DFT results

ordered HgSe₀.₂₅Te₀.₇₅ (P-43m), -1.2% uniaxial strain along [111] / PBE+D3 / energy relative to the unstrained cell: 0.454 meV/atom / uniaxial stress, positive in tension: -0.482 GPa